DFT results

DFT-r2SCAN predicts that GdCuO2 (R-3m) has an rms thermal displacement of Gd atoms parallel to c at 298 K of 0.115 Å, a 298 K rms displacement ⟨u_⊥c²⟩^(1/2) of gadolinium atoms of 0.064 Å, an rms thermal displacement of Cu atoms parallel to c at 298 K of 0.073 Å, a 298 K rms displacement ⟨u_⊥c²⟩^(1/2) of copper atoms of 0.128 Å, an rms thermal displacement of O atoms parallel to c at 298 K of 0.077 Å and a 298 K rms displacement ⟨u_⊥c²⟩^(1/2) of oxygen atoms of 0.089 Å. r²SCAN+U predicts that Li2MnBr4 (Cmmm) has a root-mean-square displacement of lithium atoms along a at 298 K of 0.198 Å, a b-axis RMS displacement of Li at 298 K of 0.206 Å, an rms thermal displacement of Li atoms parallel to c at 298 K of 0.190 Å, a root-mean-square displacement of manganese atoms along a at 298 K of 0.145 Å, a b-axis RMS displacement of Mn at 298 K of 0.131 Å and an rms thermal displacement of Mn atoms parallel to c at 298 K of 0.121 Å.